a-TiO2 slab with 4.1 surface OH per nm², reaction [C6H6N]* + MoO2Cl2 → Cl* + [C6H6N]MoO2Cl at a full inhibitor layer of aniline (bound by aniline + OH* → C6H6N* + H2O; 2.7 per nm²), less one molecule per cell,, 1.46 nm² supercell, gas pressure 10 Pa | transition-state theory on rev-vdW-DF2//r2SCAN+rVV10 (remark: not checked against measurements; one patch of a glass that a learned potential made; the separated products may be too high; with estimated vibrations) | Arrhenius activation energy for desorption of the gaseous product at 400 °C: 0.78 eV | log10 k in s⁻¹ for the product desorption step at 400 °C: 13.0
a-Al2O3 slab with 7.2 surface OH per nm², reaction [CH3O3S]* + MoCl5 → Cl* + [CH3O3S]MoCl4 at a full inhibitor layer of methanesulfonic acid (bound by MeSO3H + OH* → CH3SO3* + H2O; 3.6 per nm²), 1.11 nm² supercell, gas pressure 10 Pa | transition-state theory on r2SCAN+rVV10 (remark: not checked against measurements; in the adsorbed product the ligand only bridges to the surface; one patch of a glass that a learned potential made; the slab has a lower form; with estimated vibrations) | Arrhenius activation energy for desorption of the gaseous product at 400 °C: 1.24 eV | log10 of the prefactor of desorption of the gaseous product in s⁻¹ at 400 °C: 20.8 | log10 k in s⁻¹ for the product desorption step at 400 °C: 11.5
amorphous Ta2O5 with 4.7 OH per nm², reaction [C4H9S]* + MoO2Cl2 → Cl* + [C4H9S]MoO2Cl at a full inhibitor layer of butanethiol (bound by BuSH + OH* → C4H9S* + H2O; 3.1 per nm²), 1.27 nm² cell, gas at 10 Pa | transition-state theory on r2SCAN+rVV10 (remark: not checked against measurements; one patch of a glass that a learned potential made; the slab has a lower form; with estimated vibrations) | Arrhenius activation energy for desorption of the gaseous product at 400 °C: 1.14 eV | log10 of the prefactor of desorption of the gaseous product in s⁻¹ at 400 °C: 20.4 | log10 k in s⁻¹ for the product desorption step at 400 °C: 11.9
a-Si3N4 (F: 4.3 nm⁻², NH: 4.3 nm⁻²), reaction N-H* + HfCl4 → N-HfCl3* + HCl, 1.16 nm² supercell, gas pressure 10 Pa | transition-state theory on r2SCAN+rVV10 (remark: not checked against measurements; its edge-sharing tetrahedra may be unusually reactive; one patch of a glass that a learned potential made; the slab has a lower form; with estimated vibrations) | Arrhenius activation energy for desorption of the gaseous product at 250 °C: 0.31 eV | log10 of the prefactor of desorption of the gaseous product in s⁻¹ at 250 °C: 14.8 | log10 k in s⁻¹ for the product desorption step at 250 °C: 11.8